Zr$_3$Gd$_4$O$_{12}$ (#2) | DFT-r2SCAN | elastic stiffness C44 82.4 GPa | elastic stiffness C55 80.8 GPa | elastic stiffness C66 93.5 GPa | elastic stiffness C14 -6.8 GPa | elastic stiffness C15 0.5 GPa | elastic stiffness C16 1.7 GPa
Cr2Ni3Rh3 (Pmmm) | DFT-r2SCAN | elastic stiffness C44 158 GPa | elastic stiffness C55 143 GPa | elastic stiffness C66 161 GPa
Y6MnBi2 (P-62m, No. 189) | r²SCAN+rVV10 | elastic stiffness C11 107 GPa | elastic stiffness C12 36.1 GPa | elastic stiffness C13 37.6 GPa | elastic stiffness C33 77.1 GPa | elastic stiffness C44 43.5 GPa
NbTaBa$_2$O$_6$ (#225) | DFT-r2SCAN | elastic stiffness C11 309 GPa | elastic stiffness C12 104 GPa | elastic stiffness C44 78.2 GPa
C20H16Cl2N4O8Pt (P-1) | r²SCAN+rVV10 | elastic stiffness C44 12.0 GPa | elastic stiffness C55 10.1 GPa | elastic stiffness C66 15.2 GPa | elastic stiffness C14 -2.2 GPa | elastic stiffness C15 -1.7 GPa | elastic stiffness C16 8.6 GPa
Al$_4$RhLa (#51) | DFT-r2SCAN | elastic stiffness C11 154 GPa | elastic stiffness C12 66.1 GPa | elastic stiffness C13 54.2 GPa | elastic stiffness C22 188 GPa | elastic stiffness C23 54.9 GPa | elastic stiffness C33 157 GPa
Ga$_3$Cu$_2$NiZr$_2$Sc (#38) | DFT-r2SCAN | elastic stiffness C11 142 GPa | elastic stiffness C12 129 GPa | elastic stiffness C13 123 GPa | elastic stiffness C22 202 GPa | elastic stiffness C23 65.0 GPa | elastic stiffness C33 202 GPa
EuLiO$_2$ (#62) | DFT-r2SCAN | elastic stiffness C44 40.6 GPa | elastic stiffness C55 63.1 GPa | elastic stiffness C66 38.5 GPa